Simulation summary

We ran HSE06 on Cu2MgGeO4 (space group P2/m, #10) (temperature: 300) and found that its κL along c at room temperature (HSE06, phonon BTE) is 39.13 W/m-K.
When SrPbLa2Ga2O8 (space group P21, #4) (temperature: 300) is calculated with HSE06, the κL along c at room temperature (HSE06, phonon BTE) is 1.15 W/m-K.
When Li2Ta2TeO9 (space group R3c) (temperature: 300) is calculated with HSE06, the κL along c at room temperature (HSE06, phonon BTE) is 7.22 W/m-K.
When YAlTeO6 (space group P312, #149) (temperature: 300) is calculated with HSE06, the κL along c at room temperature (HSE06, phonon BTE) is 10.51 W/m-K.
When Sr3UO6 (tristrontium uranate) (space group P21/c, #14) (temperature: 300) is calculated with HSE06, the κL along c at room temperature (HSE06, phonon BTE) is 1.58 W/m-K.
When HgBeSe2 (space group I-42d) (temperature: 300) is calculated with HSE06, the κL along c at room temperature (HSE06, phonon BTE) is 1.96 W/m-K.
When Cs3AsTe3 (space group R3m) (temperature: 300) is calculated with HSE06, the κL along c at room temperature (HSE06, phonon BTE) is 0.43 W/m-K.
We ran HSE06 on CsRbGa2TaO5(AsO4) (space group P21, #4) (temperature: 300) and found that its κL along c at room temperature (HSE06, phonon BTE) is 0.76 W/m-K.